DFT results

[transition-state theory on r2SCAN+rVV10 (no better than guessing on published processes)] bare copper(111) versus amorphous SiO₂, OH coverage 4.1 nm⁻², initial uptake of tris(dimethylamino)silane after the inhibitor (dimethylamino)trimethylsilane (100 Pa; a layer with a one-molecule gap in each cell wherever it stays), p_precursor = 10 Pa (remark: this method missed its lab check on sticking probabilities; first steps on ideal surfaces, not a film's selectivity; one patch of a glass that a learned potential made; the slab has a lower form; this approach missed its lab check on selectivity; uptake on Cu(111) may be too high; uptake on SiO2 is rough): log10 of the uptake rate on Cu(111) over that on SiO2 (150 °C) = 11.1, log10 of the uptake rate on Cu(111) over that on SiO2 (250 °C) = 10.4